low-cristobalite SiO2(101) carrying 4.9 single (Q³) SiOH groups per 100 Å², reaction O-ZrCl3* + H → O-ZrCl2* + HCl (ligand's removal by a hydrogen atom; following O-H* + ZrCl4 → O-ZrCl3* + HCl; the grafted Zr is bonded to one O and one OH of the surface), computational cell spanning 1.63 nm^2 / RPBE//r2SCAN+rVV10 (remark: not checked against measurements) / activation barrier (from the adsorbed state) 0.19 eV / transition-state energy (relative to the separated reactants) 0.23 eV / reverse barrier (from the adsorbed products) 0.31 eV / overall barrier (largest rise from any state to a later one, desorption included) 0.23 eV
Si(100)-(2×1), with one H on each dimer atom, etch step (*Si)2(*SiH)SiH + HCl(g) → (*Si)(*SiH)SiHCl + *SiH (HCl breaking the Si-Si back bond; biaxially strained by +2%), 1.23 nm² cell / RPBE//r2SCAN+rVV10 (remark: r2SCAN+rVV10 missed its lab check on barriers) / activation barrier (from the adsorbed state) 1.49 eV / transition-state energy (relative to the separated reactants) 1.64 eV / reverse barrier 1.51 eV / overall barrier (largest rise from any state to a later one) 1.64 eV